Crystal; Symmetry; Case; Functional; Result
N4SnY2Zn; No. 121; -; r2SCAN meta-GGA; electron effective mass m* 0.23 mₑ
LiRuSe3; No. 148; -; SevenNet-l3i5 (machine-learned potential); formation energy from the elements -0.46 eV atom⁻¹
AuLa2LiO2Te2; No. 115; -; DFT (PBEsol); bulk modulus B0 68 GPa
Ba5Ga6; No. 187; -; HSE06 hybrid DFT; bulk modulus B0 29 GPa
AuCaIn4IrSr; No. 1; (001) plane strained biaxially by +1%; r2SCAN meta-GGA; "longest Sr bond length in the first coordination shell 3.666 angstrom; strain component in the direction normal to (001) -1.034 %"
Ag2Au4Cd3; No. 12; -; HSE12s; calculated VBM–CBM gap 0.00 eV
Mg7S5SeTe; No. 160; -; r2SCAN meta-GGA; mh* (harmonic average over directions) 0.482 mₑ
Al2Mn3PdZr2; No. 156; non-spin-polarized; r2SCAN meta-GGA; "length of lattice vector a 4.291 angstrom; c 7.835 angstrom; theoretical density 6.748 g cm⁻³; average nearest-neighbour interatomic distance 2.456 angstrom"